r²SCAN+rVV10 predicts that the 119Sn Mössbauer spectrum of Ca3Sn2S7 (Ima2) has a mean isomer shift δ with respect to CaSnO$_{3}$ or SnO$_{2}$ of 1.30 mm/s.